[r²SCAN with HSE06 band edges] largely disordered CdZr/a-Al₂O₃, interfacial oxygen 7 nm⁻² (remark: a learned potential made the glass; doubtful): Schottky barrier Φ_p = 4.666 eV
[r²SCAN+rVV10] Ta (110) coating on anatase-type TiO₂ (101) (remark: this method failed a lab check: a work of adhesion's change between two substrates): W_sep = 2.22 J/m², work of adhesion (capped at twice the metal surface energy) = 2.22 J/m², equilibrium contact angle = 103 deg